Computed values

We ran DD-RSH-CAM on a missing Sb atom in K3Au3Sb2 (R-3m, no. 166) and found that its (1+/0) donor level above the valence band is 1.56 eV and its (1+/0) donor level below the conduction band is 0.01 eV.
We ran r²SCAN with HSE06 band edges on Sb at the Ge position in pyroxene CaZnGe2O6 (remark: further charges may be stable) and found that its (1+/1-) transition level above the valence band is 3.42 eV and its (1+/1-) transition level below the conduction band is 1.08 eV.
We ran r²SCAN+rVV10 on La8CN3 (C2/m, no. 12) and found that its volume is 26.3 Å3/atom.
We ran HSE06 on the (100) surface of NiSb2O4 (P42/mbc) (ending in SbO2 (out of Sb2O2) over Sb (out of Sb2O2) and O, from the bulk band edges) and found that its electron affinity χ is 4.20 eV.
We ran r2SCAN on BaAu3In3 (Pmmn) and found that its calculated electronic band gap is 0.00 eV.
When O at the P position adjacent to the H interstitial in zincblende GaP is calculated with HSE06, the total magnetisation (charge state +2) is 0 Bohr magnetons and the total magnetisation (charge state 0) is 0 Bohr magnetons.
We ran r2SCAN on interstitial N (N_i) diffusion in bulk 2H-MoS2 (q=-1) and found that its E_mig within the (0 0 1) plane is 2.30 eV and its activation barrier for 3D migration (upper bound) is 3.13 eV.
We ran r2SCAN on a neutral missing Co atom in SmCoGe (Pnma, no. 62) (cobalt-rich environment) and found that its defect formation enthalpy ΔH_f is 0.31 eV.
We ran r²SCAN+rVV10 with HSE06 band edges on Se at the Te position in ordered Ba0.5Ca0.5Te2 (P4/nbm, no. 125) (optimal growth conditions for forming the defect) and found that its energy of formation for net charge 0 with the electron chemical potential at the VBM is 0.56 eV, its energy of formation for net charge -1 with the electron chemical potential at the VBM is 1.28 eV and its energy of formation for net charge -2 with the electron chemical potential at the VBM is 2.18 eV.
We ran HSE06 on the (110) surface of Bi12GeO20 (I23) (ending in half a plane of Bi over 3 O, from the bulk band edges) and found that its ionization potential (IP) is 6.18 eV.
When Al at the Zn position in SrZn2As2 (P-3m1, no. 164) is calculated with HSE06, the (1+/0) donor level above the valence band is 1.14 eV and the (1+/0) donor level below the conduction band is 0.00 eV.
When N migration by the vacancy mechanism in GeO2 (P42/mnm) (rutile, on O's site, paired with a vacancy of O, charge +1) is calculated with r2SCAN, the migration energy (E_m) for three-dimensional transport is 2.54 eV and the highest saddle-point energy for solute jumps is 2.54 eV.
When the random-alloy phase of Pd0.75Pt0.25S (P42/m, no. 84) is calculated with r2SCAN, the ΔE_mix is -2.3 meV per atom, the alloy interaction parameter is -0.025 eV per shared site, the density ρ is 7.69 g/cm^3 and the relative volume deviation from Vegard's law is 0.1 %.
We ran r2SCAN on the (110) Mg13Co surface (C2/m, no. 12) (Mg-terminated, with Mg, Mg and 2 Mg beneath) and found that its m_loc of the uppermost Co sites is 1.43 Bohr magnetons.
We ran r²SCAN with HSE06 band edges on a missing Al atom in Ag2Al2TeS3 (C2, no. 5) (optimal growth conditions for forming the defect) and found that its energy of formation for net charge -3 with the electron chemical potential at the VBM is 7.34 eV.
When the H interstitial in Cu2MgSiTe3S (Cm, no. 8) is calculated with r²SCAN+rVV10 with HSE06 band edges, the (1+/1-) transition level above the valence band is 0.46 eV and the (1+/1-) transition level below the conduction band is 1.26 eV.